DFT results

selenium trioxide (Cmcm) by DFT (r2SCAN) (remark: doubtful) → hole mass (harmonic mean over directions) 4.593 m_e